Simulation summary

| Crystal | Symmetry | Method | Result |
|---|---|---|---|
| Nb<sub>5</sub>Si<sub>3</sub>B | P6<sub>3</sub>/mcm | r2SCAN | ρ<sub>calc</sub> 6.99 g/cm3; energy relative to the most stable decomposition products -6 meV per atom; crystal binding energy relative to isolated atoms 6.57 eV per atom; total DOS at the Fermi energy 0.46 per eV per atom |
| Y4Ir7Ga6 | Im-3m | r2SCAN | ρ<sub>calc</sub> 12.02 g/cm3; energy relative to the most stable decomposition products 8 meV per atom; crystal binding energy relative to isolated atoms 5.74 eV per atom; total DOS at the Fermi energy 0.47 per eV per atom |
| Rb3SbSe4 | Pnma | r2SCAN+rVV10 | ρ<sub>calc</sub> 4.04 g/cm3; energy relative to the most stable decomposition products -32 meV per atom; crystal binding energy relative to isolated atoms 3.04 eV per atom |
| Bi<sub>2</sub>Sr<sub>2</sub>O<sub>2</sub>S<sub>3</sub> | C2/m | r2SCAN+rVV10 | ρ<sub>calc</sub> 5.94 g/cm3; crystal binding energy relative to isolated atoms 4.41 eV per atom |